RPBE on rescaled rev-vdW-DF2 geometries gives inward migration of H at the (111) surface of ferromagnetic Ni (10.5 H/nm² adlayer (5/cell), weakest-bound atom, subsurface ≤ 2.15 Å deep → 2.15–4.3 Å deep, most stable site of each range, rest on the surface) (remark: not checked against measurements) an overall barrier (without zero-point energy) of 0.48 eV.
ωB97M-V//r²SCAN+rVV10 gives the ligand transfer F* + TiCl4 → Cl* + TiFCl3, which hands Cl to a top Ga atom (originally bonded to 5 F) on amorphous GaF₃ (periodic surface cell, 1.39 nm² in area) (remark: r2SCAN+rVV10 missed its lab check on barriers; a higher saddle may lie on the way; a ligand has nearly transferred in the adsorbed state; a lower path may exist; a more strongly bound state lies off this path; one site of one small amorphous model; the barrier may be largely the molecule's release from another site; the saddle may be that of another motion) an overall barrier (largest rise from any state to a later one, desorption included) of 0.75 eV.
HSE06-D3(BJ)//r²SCAN+rVV10 predicts that the etch step (*C)3Si• + CCl4(g) → (*C)3SiCl + CCl3(g) (the dangling bond taking Cl from CCl4) on 4H-SiC(0001), with one H on each top Si atom (0.98 nm² cell) (remark: this method missed its lab check on barriers; no saddle was found; on the hexagonally stacked one of this polytype's two terraces; semilocal DFT tends to lower or remove radicals' barriers) has an overall barrier (largest rise from any state to a later one, desorption included) of 0.36 eV.
RPBE on rescaled rev-vdW-DF2 geometries predicts that inward transport of atomic chlorine at the silicon-terminated (111) facet of TiSi₂ in the C54 structure (axes a < b < c, 1.5 Cl atoms/nm², from its most stable site on the surface to that 2.15 to 4.3 Å deep) (remark: not checked against measurements; the clean surface is partly reconstructed; the saddle leads to a state with a displaced host atom) has an overall barrier (without zero-point energy) of 5.15 eV.
rev-vdW-DF2//r²SCAN+rVV10 gives the reaction O-SiH2(NHtBu)* + OH → O-SiH2(OH)* + NHtBu (ligand's substitution by a radical; following O-H* + SiH2(NHtBu)2 → O-SiH2(NHtBu)* + tBuNH2; the grafted Si is bonded to one O of the surface) on OH-terminated α-cristobalite SiO₂(101), 4.9 single SiOH/nm² (slab model with a 1.63 nm² lateral cell) (remark: not checked against measurements; no saddle was found) an overall barrier (largest rise from any state to a later one, desorption included) of 0.89 eV.
r²SCAN+rVV10 on rescaled rev-vdW-DF2 geometries predicts that F diffusion away from the bulk at the Si-terminated TaSi₂(101̄2) surface (F adlayer at 9.8 at./nm² (10 at./cell), only the most weakly held atom starting below the surface, from its energetically preferred site within a depth of 2.15 Å to its preferred surface site) (remark: not checked against measurements; the layer reconstructs the surface, and other reconstructions may be lower; metastable, as a structure with a displaced host atom lies over 1 eV lower; the saddle leads to a state with another adatom moved) has an overall barrier (without zero-point energy) of 0.13 eV.
rev-vdW-DF2//r²SCAN+rVV10 predicts that the etch step *W + *OH + HF(g) → *W-F + H2O(g) (HF turning OH into H2O; once the site has reacted with 1 HF) on bare monoclinic WO3(001) (1.08 nm² cell) (remark: not checked against measurements; a better way to the gas may need less; the barrier may be largely the molecule's release from another site) has an overall barrier (largest rise from any state to a later one, desorption included) of 2.05 eV.
RPBE on rescaled rev-vdW-DF2 geometries gives outward diffusion of O at the Ru(0001) surface (the most weakly bound atom of an adsorbed layer of 15.7 O atoms/nm² (9 per cell), with the others left on the surface, from its most stable site 2.15 to 4.3 Å deep to that up to 2.15 Å deep) (remark: not checked against measurements) an overall barrier (without zero-point energy) of 1.15 eV.